the La-Hf-Al compound LaHf₂Al₄ (space group I4/mmm, no. 139) was studied in HISS+SOC, where its calculated bandgap energy equals 0.00 eV.
chalcopyrite-type CuPN₂ (-2.4% biaxial strain in the (110) plane, other dimensions held) was studied in r²SCAN, where its lowest ω_opt(Γ) (< 0 if imaginary) equals 118.6 cm-1, its orientationally averaged electronic relative permittivity ε_r,∞ equals 6.050 and its zero-frequency electronic refractive index (directional average) equals 2.460.
the La-Nb-Ru compound LaNb₂Ru₃ (space group P4/mmm, no. 123) was studied in GGA-PBEsol, where its average DOS within approximately ±0.4 eV of the Fermi level equals 0.691 states/eV per atom and its Γ-point frequency of the computational cell's topmost phonon branch equals 256.0 cm-1.
Within GGA-PBEsol, Sr2TiNbO6 (space group I4/m) (+3% uniaxial strain along [110]) is found to have an average DOS within approximately ±0.2 eV of the Fermi level of 0.215 states/eV per atom, a strain energy per atom of 9.207 meV/atom and a uniaxial stress σ (positive in tension) of 7.710 GPa.
Within GGA-PBEsol, SrInGeH (space group P3m1) (remark: without LO-TO splitting) is found to have a highest optical phonon frequency at Γ of 1039 cm-1.
the Ni-Ag compound Ni₃Ag (space group Pm3̄m, no. 221) was studied in SevenNet-0 (machine-learned potential), where its Voigt–Reuss–Hill shear modulus equals 44.42 GPa, its polycrystalline Young's modulus (Hill) equals 121.9 GPa, its second-order elastic constant C11 equals 190.3 GPa, its second-order elastic constant C12 equals 143.4 GPa, its second-order elastic constant C44 equals 68.03 GPa and its Poisson's ratio (Hill) equals 0.372.
Within GGA-PBEsol, the Mg-Sc-Rh-Sn compound MgScRhSn (space group F4̄3m, no. 216) (remark: without LO-TO splitting) is found to have a highest optical phonon frequency at Γ of 255 cm-1.
Within r2SCAN+D3(BJ)-ATM, NaBiHf₂O₆ (sodium bismuth hafnium oxide) (space group R3, no. 146) (+3% uniaxial strain along [11-20]) is found to have a calculated E_g (direct) of 3.760 eV.
Within MACE-MPA-0 (machine-learned potential), Sc3InO (space group Pm-3m) (remark: without LO-TO splitting) is found to have a highest optical phonon frequency at Γ of 362 cm-1.
Within r2SCAN+rVV10, MnZn₃Te₄ (manganese zinc telluride) (space group P4̄2m, no. 111) (-0.8% biaxial strain in the (110) plane) is found to have a highest spin magnetic moment among all atomic sites of 4.497 μB.
Within PET-OMat-S+D3(BJ) (machine-learned potential), AgSnSb (silver tin antimonide) (space group F4̄3m, no. 216) (+2.25% uniaxial strain along [001]) is found to have a strain energy per atom of 1.766 meV/atom and a uniaxial stress σ (positive in tension) of 0.905 GPa.
CaAuZn₂Ge (calcium gold zinc germanide) (space group I4mm, no. 107) was studied in rMS-RPBEl, where its formation energy per atom equals -0.48 eV/atom.
Within MACE-MPA-0 (machine-learned potential), the Ti-W-Al compound Ti₂WAl₃ (space group P2/m, no. 10) is found to have a Γ-point frequency of the computational cell's topmost phonon branch of 322.6 cm-1.
Within DFT-LDA, Ca2AuAg (space group P4/mmm) is found to have an atomic volume of 22.1 A^3/atom.
LaLiSTe (space group R3̄m, no. 166) was studied in GGA-PBEsol (remark: without LO-TO splitting), where its highest optical phonon frequency at Γ equals 307 cm-1.
CuGaC₄N₄ (space group P4̄3m, no. 215) (+1.5% uniaxial strain along [111]) was studied in DFT-LDA, where its calculated E_g (direct) equals 3.301 eV.
YRu₂P₂ (yttrium ruthenium phosphide) (space group I4/mmm, no. 139) was studied in r²SCAN, where its lowest ω_opt(Γ) (< 0 if imaginary) equals 96.17 cm-1.
Within GGA-PBEsol, the Zr-Fe-Zn compound Zr₂FeZn₃ (space group R3̄m, no. 166) is found to have a net spin moment of 0.00 μ_B/atom.
fluorite-type PtAl₂ (space group Fm3̄m, no. 225) was studied in PET-OMAD-S (machine-learned potential), where its compression modulus equals 133 GPa.
the Ba-Ca-Ga compound BaCaGa (space group P1̄, no. 2) was studied in r²SCAN, where its unit-cell parameter a equals 3.931 Å, its b lattice parameter equals 7.662 Å, its lattice parameter c equals 7.733 Å, its calculated density equals 3.789 g/cc, its average nearest-neighbour interatomic distance equals 3.206 Å and its average distance from Ga to its 11 nearest neighbors equals 3.411 Å.
LiLuSiCO₆ (space group R3, no. 146) was studied in r²SCAN, where its calculated density equals 4.596 g/cc, its average nearest-neighbour interatomic distance equals 1.563 Å, its unit-cell parameter a equals 5.032 Å, its lattice parameter c equals 15.71 Å, its average distance from C to its 3 nearest neighbors equals 1.290 Å and its average distance from Si to its 3 nearest neighbors equals 1.565 Å.
Within BEEF-vdW, MgCd₂Hg₂S₅ (magnesium cadmium mercury sulfide) (space group R3m, no. 160) is found to have a formation energy per atom of -0.60 eV/atom.
the Nb-W-Mo compound Nb₂W₄Mo₃ (space group P3̄m1, no. 164) was studied in GGA-PBEsol, where its atomic volume equals 15.9 A^3/atom.
Within r²SCAN, LiAg₃I₄ (lithium silver iodide) (space group I4̄2m, no. 121) (+2% biaxial strain in the (001) plane) is found to have an atomic volume of 35.1 A^3/atom.